First-principles data

orthorhombic MgRb2Po2 [Ibam, orthorhombic] by N12 → reciprocal of the direction-averaged inverse hole effective mass 1.317 m₀